Simulation summary

ωB97M-V//r2SCAN+rVV10 with a CCSD(T) cluster correction predicts that the reaction S-H* + InMe3 → S-InMe2* + CH4 (first ligand exchange) on Ge(100)-2×1 covered by SH and H (one each per dimer), same-side SH arrangement along the dimer row (surface supercell of 1.28 nm²) (remark: not checked against measurements) has an E_ads before reaction (negative = bound) of -0.76 eV, an energy of the separated products relative to the separated reactants of -2.11 eV, a reaction energy to the adsorbed product state, referenced to the separated reactants, before desorption of -2.29 eV and a product desorption energy of 0.19 eV.